crystal; space group; functional; remark; result
Cd3Cu; P4/mmm, tetragonal; r2SCAN meta-GGA; -; "mass density 8.913 g/cm³; mean nearest-neighbor separation 2.833 Å; a-axis lattice constant 3.072 Å; lattice constant c 7.910 Å; average of the 12 shortest interatomic distances from the Cd site 3.031 Å"
NaCdP; F-43m, cubic; r2SCAN meta-GGA; -; "mass density 4.274 g/cm³; mean nearest-neighbor separation 2.759 Å; a-axis lattice constant 6.371 Å; average of the 8 shortest interatomic distances from the P site 2.759 Å"
BeCd3STe3; P3m1, trigonal; HSE06 hybrid DFT; -; "mass density 5.277 g/cm³; mean nearest-neighbor separation 2.618 Å; a-axis lattice constant 4.358 Å; lattice constant c 14.56 Å; average of the 4 shortest interatomic distances from the Be site 2.525 Å"
TaIrTiAl; F-43m, cubic; r2SCAN meta-GGA; not the ground state; "mass density 11.84 g/cm³; mean nearest-neighbor separation 2.733 Å; a-axis lattice constant 6.312 Å; average of the 8 shortest interatomic distances from the Ta site 2.733 Å"
Si2S3O; C2; r2SCAN meta-GGA; -; "mass density 2.265 g/cm³; mean nearest-neighbor separation 1.880 Å; a-axis lattice constant 9.656 Å; cell parameter along the b axis 5.659 Å; lattice constant c 5.221 Å; conventional-cell β 120.1 deg"
TiNi5; Cmmm, orthorhombic; r2SCAN meta-GGA; -; "mass density 8.534 g/cm³; mean nearest-neighbor separation 2.472 Å; a-axis lattice constant 3.530 Å; cell parameter along the b axis 10.56 Å; lattice constant c 3.562 Å; average of the 12 shortest interatomic distances from the Ni site 2.500 Å"
Mg4Al; I4/m, tetragonal; DFT (PBEsol); -; "mass density 1.957 g/cm³; mean nearest-neighbor separation 3.067 Å; a-axis lattice constant 6.930 Å; lattice constant c 4.388 Å; average of the 12 shortest interatomic distances from the Mg site 3.103 Å"
IrCuGa4; I422, tetragonal; r2SCAN meta-GGA; -; "mass density 9.621 g/cm³; mean nearest-neighbor separation 2.579 Å; a-axis lattice constant 6.057 Å; lattice constant c 5.030 Å; average of the 15 shortest interatomic distances from the Ga site 2.974 Å"